Computed values

HSE06 hybrid DFT run on diamond cubic Si (Fd-3m, #227), substitutional Ni, net magnetization 1 μB (q = +1), 0 μB (q = 0) (remark: the spin is unsure) finished: (+/0) thermodynamic transition level above the valence band edge = 0.12 eV, donor ionization energy (+/0) = 1.02 eV; vs measured: Si (Fd-3m): defect level above the valence band 0.16 eV (single crystal, for Ni, donor (0/+), activation enthalpy, p-type, DLTS Arrhenius plot), defect level above the valence band 0.17 eV (single crystal, for Ni, donor, substitutional, DLTS)
scalar-relativistic ωB97M-V run on neutral Ti atom interacting with a neutral Ge atom in vacuum, head-on impact, CM-frame energies, lowest electronic state obtained (remark: not checked against measurements) finished: classical turning point at 1 eV = 1.863 angstrom, classical turning point at 3 eV = 1.724 angstrom, classical turning point at 10 eV = 1.517 angstrom, classical turning point at 30 eV = 1.276 angstrom, classical turning point at 100 eV = 1.005 angstrom, classical turning point at 300 eV = 0.758 angstrom
rev-vdW-DF2 on r²SCAN+rVV10 geometries run on one Ca atom on a free-standing pristine PtSe2 monolayer with the octahedral 1T structure (remark: not checked against measurements; may not be converged) finished: barrier to cross the sheet from its landing position = 2.00 eV
DFT-LDA run on planar-constrained hexagonal h-AlN doped with Hf on 18.8% of cation sites and charge-balanced by 6.25% cation vacancies, no applied stress, one SQS realization with cell contents Al36Hf9N48 (remark: not checked against measurements) finished: total energy difference with respect to the wurtzite phase = 54.9 meV per formula unit
LC-ωPBE-D3(BJ)/SMD//B3LYP-D4 run on aqueous cleavage of the Si-H bond of Si-H on the dimer of a nine-atom cage cut from Si(100) and capped with H (a cluster model of silicon) by OH⁻, 1 M etchant, 3 more waters treated explicitly, associative channel (remark: this method missed its lab check; in ωB97M-V/SMD it lies below a neighboring minimum, so is no barrier from that side) finished: free energy of the third activated complex (H transfer) relative to the sum of the individual reactant free energies at 25 °C = 66.4 kJ mol⁻¹
r2SCAN meta-GGA run on wurtzite GaN, As–vacancy defect pair (As_N–V_Ga), net magnetization 0 μB (q = -1), 1 μB (q = -2) (remark: the same atoms are lower as another defect; one charge is never the lowest (negative U); this method missed its lab check) finished: (-/2-) thermodynamic transition level above the valence band edge = 1.98 eV, (-/2-) thermodynamic transition level below the conduction band edge = 0.39 eV
RPBE//r²SCAN+rVV10 run on OH-terminated α-cristobalite SiO2(101), 4.9 single SiOH/nm², reaction O-SiMe2(NMe2)* + OH → O-SiMe2(NMeCH2)* + H2O (hydrogen abstraction by a radical; following O-H* + SiMe2(NMe2)2 → O-SiMe2(NMe2)* + HNMe2; the grafted Si is bonded to one O of the surface), in-plane supercell area 1.63 nm² (remark: not checked against measurements) finished: net reaction energy including product desorption, from separated reactants to separated products = -1.15 eV, E(adsorbed products) − E(separated reactants), before desorption = -1.29 eV, energy needed to release the adsorbed product into the gas phase = 0.13 eV
BEEF-vdW on rescaled rev-vdW-DF2 geometries run on nitrogen ingress at the stepped (321) face of molybdenum, 1.8 × 10¹⁴ N atoms/cm², from the preferred adsorption site to the preferred site up to 2.15 Å below the surface finished: overall energy barrier without zero-point correction = 2.44 eV